Formula  Symmetry  Functional  Remark  Result
Cs2HfCl6  Fm-3m  r2SCAN+rVV10  without LO-TO splitting  highest Γ-point phonon frequency 330 cm⁻¹
Tl2Se2S  Cmc2_1  r2SCAN+rVV10  -  computed smallest direct gap 0.87 eV
CaYPo2  R-3m  PBEsol  -  average volume per atom 31.7 Å³ per atom
La2YbPd2  Cmmm  PBEsol  -  bulk resistivity at room temperature 49.4 μΩ·cm
TlTeO2F  Cm  LDA  -  total magnetic moment per atom 0.00 μB per atom
half-Heusler YPtSb  -  r2SCAN, of the electrons alone, at long wavelengths  -  n 4.230; birefringence magnitude 0.000
Cu6P2S  I4/mmm  r2SCAN, at 300 K with vibrations  -  equilibrium volume at 300 K (r2SCAN + phonons) 14.05 Å³ per atom
Li2MgGa3  R-3m  r2SCAN  -  density of states at the Fermi energy 0.22 per eV per atom